DFT results

According to r²SCAN+U, Ti3V10O16 (space group Pm-3n) has a shear modulus G of 91 GPa and an E of 233 GPa.
At the r2SCAN meta-GGA level, NbCr3C3 (space group R3m) shows a volume per atom of 11 Å3/atom.